crystal & system & theory & CN_eff(F) & mean bond distance of F to its bonded neighbours [Å] \\
\hline
monoclinic (P21/c) ZrO$_{2}$ with Al on 3.12% of cation sites and F on 1.56% of anion sites & no applied stress, one SQS realization with cell contents Zr$_{31}$AlO$_{63}$F & r2SCAN+rVV10 & 3.0 & 2.248 \\